{"compound": "InSn", "space_group": "P4/mmm, #123", "method": "AM05", "electronic density of states near the Fermi level (within about 0.2 eV) [states/eV per atom]": 0.526}